First-principles data

* SiO2 (space group I-42d), compare: structure: LDA against the same structure relaxed again relative energy ΔE_LDA with respect to the trial's reported lower-energy structure 366 meV/atom